{"compound": "monoclinic Bi7Ge8TaTe20", "space_group": "Cm, monoclinic", "method": "r2SCAN+rVV10", "ρ_calc [g/cm³]": 7.14, "decomposition energy (negative if stable) [meV atom⁻¹]": 80, "cohesive energy [eV/atom]": 3.15}
{"compound": "orthorhombic ZnGaAlO4", "space_group": "Cmcm, orthorhombic", "method": "r2SCAN", "ρ_calc [g/cm³]": 5.25, "decomposition energy (negative if stable) [meV atom⁻¹]": 145, "cohesive energy [eV/atom]": 5.06}
{"compound": "ScHf6N8", "space_group": "Fm-3m", "system": "interstitial Cl", "method": "r2SCAN", "E_bind (single Cl interstitial) [eV]": -4.40, "excess volume of the cell with one added Cl atom over the pristine cell [Å³]": 14.3, "change in total cell magnetisation on addition of one chlorine atom [Bohr magnetons]": 0.00}
{"compound": "hexagonal K6MgO4", "space_group": "P6_3mc, hexagonal", "method": "r2SCAN+rVV10", "compression modulus [GPa]": 42}
{"compound": "monoclinic Au8CrO4(AsO4)7", "space_group": "C2, monoclinic", "method": "r2SCAN", "remark": "the magnetic order is undecided", "magnetic moment per atom [μ_B/atom]": 0.02}
{"compound": "tetragonal Sr23Ca8AgO32", "space_group": "P4/mmm, tetragonal", "method": "r2SCAN0", "formation energy [eV/atom]": -2.88}
{"compound": "orthorhombic HfGeTe4", "space_group": "Cmc2_1, orthorhombic", "system": "(010) face", "method": "r2SCAN+D4", "valence band maximum below the vacuum level [eV]": 4.82}
{"compound": "hexagonal Zr4AlC3", "space_group": "P6_3/mmc, hexagonal", "system": "dilute Co dopant", "method": "r2SCAN", "E_sol(Co) [eV]": 1.42, "dissolution energy of cobalt at saturation [eV]": 1.93, "V(cell with one Co solute) − V(pristine cell) [Å³]": -2.6}
{"compound": "Ir3B2", "space_group": "Fdd2", "system": "dilute Hg solute", "method": "r2SCAN", "enthalpy of solution of Hg substituting for Ir [eV]": 1.49, "enthalpy of solution of Hg substituting for Ir at the solubility limit [eV]": 1.49, "volume change per Hg atom substituting for Ir [Å³]": 4.6}
{"compound": "monoclinic Sr2MnTeO6", "space_group": "P2_1/c, monoclinic", "system": "(010) face", "method": "the study of adsorption in HSE06+D4 (starting from r2SCAN's structures)", "E_ads of OH (HSE06+D4) [eV]": -0.51}
{"compound": "monoclinic LiSn2As3", "space_group": "Cc, monoclinic", "method": "r2SCAN", "cell volume per atom [Å^3/atom]": 26.9}
{"compound": "SrGe7N10", "space_group": "Pc", "method": "an optimally tuned hybrid (PBE-based)", "tuned short-range exact-exchange mixing parameter [%]": 22.4, "spread of the WF selected for tuning [Å²]": 1.52}